DFT results

RPBE//r²SCAN+rVV10 gives the reaction O-H* + Hf(NEt2)4 → O-Hf(NEt2)3* + HNEt2 (first ligand exchange) on α-cristobalite SiO2(101) terminated by 4.9 non-geminal single silanol groups per nm² (1.63 nm² cell) (remark: not checked against measurements; includes a rearrangement after desorption; other bonds change too) a desorption energy of the gaseous product of -1.71 eV.